DFT results

Crystal & Symmetry & Theory & Formation energy from the elements [eV/atom] \\
\hline
trigonal MgCd$_2$S$_2$Te & P3m1 & hybrid DFT (HSE06) & -0.89 \\